Computed values

Compound, Symmetry, Functional, Formation energy [eV per atom], measured
As2 Cs1 In1 Mg1, C2/m, PET-MAD-S 1.6 (machine-learned potential), -0.68, -
Bi3 Se2 Te1 Y6, C2/m, PET-OMat-S (machine-learned potential), -1.24, -
beta-MgMoO4, -, HSE, -2.32, "formation enthalpy = -1401.2 kJ/mol, or -2.4205 eV/atom (298 K)"
Se1 Te2 Zn3, Cc, HSE, -0.69, -